Compound  Symmetry  Theory  Real relative permittivity (n² − k²) at 633 nm  Imaginary permittivity ε″ at 633 nm
ZrTi2Ni9  R-3m  r²SCAN  10  43
monoclinic La-Pd-Au compound La4Pd2Au5  P2/m, monoclinic  r²SCAN  -3.0  12
orthorhombic Cu-In compound Cu4In  Imma, orthorhombic  r²SCAN  -10  6.9
tetragonal platinum gold bismuth antimonide (Pt7AuBi2Sb2)  I4/mmm, tetragonal  r²SCAN  -13  18
tetragonal Ti-Mn-Cu-In compound TiMnCu4In2  P4/mmm, tetragonal  r²SCAN  4.3  16
rhombohedral thorium hafnium cobalt hydride (ThHfCo2H6)  R-3m, rhombohedral  r²SCAN  10  9.2
orthorhombic tantalum nickel telluride (TaNiTe5)  Cmcm, orthorhombic  r2SCAN+rVV10  2.0  15
tetragonal neodymium bismuth oxide (Nd2BiO2)  I4/mmm, tetragonal  r²SCAN  1.7  0.39
tetragonal Ni-Cu-Al compound Ni5CuAl4  P4/mmm, tetragonal  r²SCAN  -5.0  11
tetragonal Sc-Al compound ScAl8  I4/mmm, tetragonal  r²SCAN  -32  36
orthorhombic La-Mg-Ir-Pd compound La2Mg4IrPd  Amm2, orthorhombic  r²SCAN  -3.4  19
Pd3PtAg2  P21/m  r²SCAN  -11  18
Th2Re2Si2C  C2/m  r²SCAN  12  19
V2NiGe  P4/mmm  r²SCAN  0.36  27
orthorhombic Y-Cu-In compound Y2Cu3In  Fmmm, orthorhombic  r²SCAN  -11  9.1
Sc5Rh6Au  Immm  r²SCAN  -2.3  14